Simulation summary

Formula	Space group	Method	Bulk elastic modulus [GPa]
Mg2CdZnSe3S	Cm	PBEsol	55
trigonal Ti₂YN₃	P3̄m1	vdW-DF2	199